compound & symmetry & functional & shear modulus [GPa] & Young's modulus [GPa] & Poisson ratio & density [g/cm³] & hydrostatic bulk modulus [GPa] & universal anisotropy index \\
\hline
Ag4Zn4Ga & I4/mmm & r²SCAN & 23.6 & 65.4 & 0.39 & 8.97 & 96.8 & 3.3 \\
ScSnF7 & P21 & r²SCAN & 38.5 & 87.1 & 0.13 & 4.15 & 37.9 & 1.6 \\